{"formula": "diamond cubic Si", "sg": "Fd-3m", "case": "(111) surface, 12.6 Å film, hydrogen-capped", "xc": "PW91", "ionization potential [eV]": 4.8}